Simulation summary

## Al₃Ba₂ (Immm, orthorhombic)
r²SCAN results
number of electrons in occupied 5p states per Ba atom: 5.9
normalized first moment of the occupied Ba 5p projected density of states about EF: -14.08 eV
number of electrons in occupied 3p states per Al atom: 2.6
normalized first moment of the occupied Al 3p projected density of states about EF: -2.25 eV